DFT results

Within DFT (PBEsol), monoclinic YSAt in P21/m is found to have a transverse speed of sound in a polycrystal of 1.144 km/s and an elastic Debye temperature of 115.5 K. Within DFT (PBEsol), monoclinic Au2CdSiSe2Te2 in C2 is found to have a transverse speed of sound in a polycrystal of 1.267 km/s and an elastic Debye temperature of 142.8 K. Li2YSbTe2Se2 in P2/m was studied in DFT (PBEsol), where its transverse speed of sound in a polycrystal equals 2.095 km/s and its elastic Debye temperature equals 236.1 K. rhombohedral Al8PAs5Sb2 in R3m was studied in DFT (PBEsol), where its transverse speed of sound in a polycrystal equals 3.131 km/s and its elastic Debye temperature equals 359.6 K. Within MACE-MPA-0 (machine-learned potential), orthorhombic Hf3ZrAu4Al4 in Imm2 is found to have a transverse speed of sound in a polycrystal of 2.272 km/s and an elastic Debye temperature of 286.7 K. orthorhombic InGaSTe in Pmn21 was studied in DFT (PBEsol), where its transverse speed of sound in a polycrystal equals 1.861 km/s and its elastic Debye temperature equals 207.4 K. orthorhombic Mg3La3Sc3Cd2In in Imm2 was studied in MACE-MPA-0 (machine-learned potential), where its transverse speed of sound in a polycrystal equals 2.066 km/s and its elastic Debye temperature equals 230.1 K. Within DFT (PBEsol), BeCdZn2Se4 in Cm is found to have a transverse speed of sound in a polycrystal of 2.265 km/s and an elastic Debye temperature of 268.4 K. Within SevenNet-0 (machine-learned potential), Ca2Al7GaO14 in P1 is found to have a transverse speed of sound in a polycrystal of 3.760 km/s and an elastic Debye temperature of 534.4 K. Within PET-OMAD-S (machine-learned potential), monoclinic Ag2Al2SeS3 in C2 is found to have a transverse speed of sound in a polycrystal of 2.055 km/s and an elastic Debye temperature of 248.4 K. Within PET-OMAD-S (machine-learned potential), rhombohedral PdPt3As8 in R-3 is found to have a transverse speed of sound in a polycrystal of 2.681 km/s and an elastic Debye temperature of 339.6 K. Within PET-MAD-S 1.6 (machine-learned potential), orthorhombic TaMo2Pt in Ama2 is found to have a transverse speed of sound in a polycrystal of 2.326 km/s and an elastic Debye temperature of 308.2 K.